Simulation summary

Calculations on an O atom (bonded to 2 In and 1 Zn; to 2 In, 1 Ga and 1 Zn without the defect; 3.43 Å from the defect) at interstitial H (charge -1; as H on metal; nearest metals Ga at 1.6 Å, In at 2.3 Å, Zn at 2.7 Å, In at 2.8 Å and In at 3.3 Å) in a-In–Ga–Zn–O with cation ratio In:Ga:Zn = 3:2:1 with r²SCAN (remark: such values missed their lab check; a learned potential made the glass; usually not the lowest form at this charge) yield a ¹⁷O C_Q of 3.51 MHz and a η (EFG) of 0.32. Calculations on an O atom (bonded to 1 In and 3 Zn; 2.40 Å from the defect) at interstitial H (charge -1; as H on metal; nearest metals Zn at 1.6 Å, Zn at 1.8 Å, Zn at 2.2 Å, Zn at 3.3 Å and Zn at 3.3 Å) in amorphous indium zinc oxide with an atomic In:Zn ratio of 1:5 with HSE06 on r²SCAN geometries (remark: such values missed their lab check; a learned potential made the glass; usually not the lowest form at this charge; includes a lasting rearrangement of the glass) yield a ¹⁷O C_Q of 2.33 MHz. Calculations on an O atom (bonded to 1 In, 2 Ga and 1 Zn; 2.83 Å from the defect) at interstitial H (charge -1; as H on metal; nearest metals Ga at 1.5 Å, Zn at 2.3 Å, Ga at 3.1 Å, Ga at 3.2 Å and Ga at 3.2 Å) in a-In–Ga–Zn–O with cation ratio In:Ga:Zn = 1:2:1 with LAK on r²SCAN geometries (remark: such values missed their lab check; a learned potential made the glass; usually not the lowest form at this charge; the sign means little, as η is near 1) yield a ¹⁷O C_Q of 1.39 MHz. Calculations on an O atom (bonded to 3 In; 2.96 Å from the defect) at two interstitial H from a split H2 (charge 0; as one H on metal and a hydroxyl; the metals nearest to either H are In at 1.9 Å, In at 2.1 Å, In at 2.6 Å, In at 2.6 Å and In at 3.1 Å) in In2O3 in the amorphous state with LAK on r²SCAN geometries (remark: such values missed their lab check; a learned potential made the glass; includes a lasting rearrangement of the glass; the sign means little, as η is near 1) yield a ¹⁷O C_Q of -4.33 MHz.